Computed values

formula; symmetry; case; method; atomic volume [Å3/atom]
LaAgO3; Ama2; -; optB88-vdW; 15.4
orthorhombic lead cadmium telluride Pb4CdTe5; Immm; -; r²SCAN; 33.6
orthorhombic Pb3STe2; Immm; (010) plane strained biaxially by -1.5%; HSE06; 31.0
V2NiRh; Cmcm; +2% uniaxial strain along [100]; r²SCAN; 12.7